DFT results

hafnium digermanide (P3212, #153), Ta_Hf defect, sublattice concentration 1/9 by r2SCAN+SOC -> DOS within ~0.4 eV of EF 0.319 states/eV per atom
Sr2CaPd4Sb3 (C222, #21), Au_Pd defect (site 2 of 3), sublattice concentration 1/12 by r2SCAN-L -> DOS within ~0.4 eV of EF 0.435 states/eV per atom
Sc4RhPt2Pd (R-3m, #166), neutral Pt_Pd defect, calculated in a cell of 32 atoms by r2SCAN+SOC -> DOS within ~0.4 eV of EF 0.558 states/eV per atom
Zr3TaNb2N6 (P3m1, #156) by hybrid DFT (HSE06) -> DOS within ~0.4 eV of EF 0.248 states/eV per atom
CoNi7Ge4 (Pm, #6) by r2SCAN+rVV10 -> DOS within ~0.4 eV of EF 0.470 states/eV per atom
MgY2Ga2 (P4/mbm, #127) by SG4 -> DOS within ~0.4 eV of EF 0.735 states/eV per atom
LaRhGa5 (P4/mmm), In substituting for Ga (12-fold site), 1 in 20 by optB88-vdW -> DOS within ~0.4 eV of EF 0.340 states/eV per atom
CaLa2Zn (P4/mmm, #123), neutral La_i defect, calculated in a cell of 32 atoms by vdW-DF3-opt2 -> DOS within ~0.4 eV of EF 1.238 states/eV per atom